DFT results

When H diffusion along the Σ5 (310)[001] symmetric tilt grain boundary in fcc Ir is calculated with r²SCAN (remark: this method missed its lab check), the interstitial H E$_{m}$ ∥ [001] is 0.27 eV and the interstitial H E$_{m}$ ∥ [1$\bar{3}$0] is 0.09 eV. When H diffusion along the coincidence interface of Cu(111) with Ti(0001) (matched at 4:3 surface cells, rotated by 30°, Ti strained by -0.6% and -0.6%) is calculated with RPBE (remark: the same calculation in r2SCAN missed its lab check; an idealized interface; the defect probably lies lower away from the interface), the interstitial H E$_{m}$ ∥ [$\bar{1}$01] is 0.35 eV and the interstitial H E$_{m}$ ∥ [1$\bar{2}$1] is 0.35 eV. We ran RPBE on H migration along a Σ3 [1$\bar{1}$0](111) symmetric tilt boundary of bcc-W (remark: the same calculation in r2SCAN missed its lab check) and found that its interstitial H E$_{m}$ ∥ [1$\bar{1}$0] is 0.65 eV and its interstitial H E$_{m}$ ∥ [11$\bar{2}$] is 0.65 eV. When H diffusion along the Σ17 (410)[001] symmetric tilt grain boundary in fcc Cu is calculated with r²SCAN (remark: this method missed its lab check), the interstitial H E$_{m}$ ∥ [001] is 0.16 eV and the interstitial H E$_{m}$ ∥ [1$\bar{4}$0] is 0.55 eV. When diffusive transport of hydrogen in the bulk of molybdenum is calculated with rev-vdW-DF2 (remark: the same calculation in r2SCAN missed its lab check), the ΔE$_{m}$, H interstitial is 0.16 eV.